DFT results

| crystal | symmetry | functional | remark | net magnetic moment [μB per atom] |
|---|---|---|---|---|
| A15 Nb3Ge | Pm-3n | PBE | - | 0.00 |
| Ca2CoTaO6 | P21/m | r2SCAN+U | - | 0.00 |
| ScPb2 | Cmcm | r2SCAN | - | 0.00 |
| K3CoO2 | P42/mnm | r2SCAN | the magnetic order is undecided | 0.33 |
| CuNiF₆ | P1̄, triclinic | r2SCAN+U | - | 0.12 |
| Li₅Mn₂BiP₂ | I4/mmm, tetragonal | r2SCAN+rVV10 | - | 0.00 |
| VRe₅B₂ | Amm2, orthorhombic | r2SCAN | - | 0.00 |
| Cs₂Fe₂O₃Se | R32, rhombohedral | r2SCAN | - | 0.00 |
| AgMoF₄ | I4₁md, tetragonal | r2SCAN+U | - | 0.00 |
| LaTiO₃Br | C2/m, monoclinic | r2SCANh | - | 0.00 |
| Cr₃MoO₈ | P2₁/c, monoclinic | r2SCAN+U | the magnetic order is undecided | 0.67 |
| CdZn₄ | P3̄m1, trigonal | r2SCAN | - | 0.00 |
| ZrNiAl2 | Cmcm | r2SCAN | - | 0.00 |
| SrCuSeF | P4/nmm, tetragonal | HSEsol | - | 0.00 |
| zirconium germanate | I4₁/amd, tetragonal | PBE | - | 0.00 |
| CeReFeB₆ | Pmmm, orthorhombic | r2SCAN | - | 0.00 |
| Li₆Pr₂BC | C2/m, monoclinic | r2SCAN+rVV10 | 4f moments left out | 0.00 |
| Cu₂ZnTiS₄ | P4̄2m, tetragonal | r2SCAN | - | 0.00 |
| WSeBr | F-43m | r2SCAN+D4 | - | 0.00 |
| Tl4WO5 | I-4 | r2SCAN | - | 0.00 |
| LiBeBN2 | Cccm | r2SCAN | - | 0.00 |
| LiCoCl₃ | R3c, rhombohedral | r2SCAN | - | 0.00 |
| K₃In₇Cl₁₀ | P1, triclinic | PBEsol | - | 0.00 |
| zirconium monobromide | P3̄m1, trigonal | PBE | - | 0.00 |